First-principles data

Formula; Space group; Case; Theory; Remark; Total magnetic moment per cell [μ_B]; Maximum atom-resolved spin moment [μ_B]
monoclinic Ge1 N8 Si4 Sn1; Pm; substitutional C impurity at the N site (C(N)) (site 3 of 8), 1 of 16 replaced; SCAN; -; 1; 0.393
α-cristobalite SiO2; P41212; Sb substituting for Si, 25% Sb; MS2; -; 1; 0.227
ScInAl2N4; I-4; Pb substituting for In, 1 in 4; DFT (r2SCAN); doubtful; 0.374; 0.059
willemite-II silicon nitride; -; substitutional O impurity at the N site (O(N)), with 6.25% oxygen; DFT (LDA); doubtful; 0.000; 0.000